| Crystal | Symmetry | System | Method | Remark | Average nearest-neighbor distance [Å] | Film thickness measured between the outermost atomic centers [Å] | Shortest interatomic distance [Å] |
|---|---|---|---|---|---|---|---|
| Sc4O3Se2S(100) slab | C2, #5 | 17.5 Å film | PBE | doubtful: the cells may differ in a second way, such as a distortion that only some of them made, so their differences needn't come from the stated change | 2.190 | 18.15 | 1.944 |
| TaHfO4(11-20) slab | R-3m, #166 | 3.5 Å film | PBE | - | 1.978 | 2.070 | 1.974 |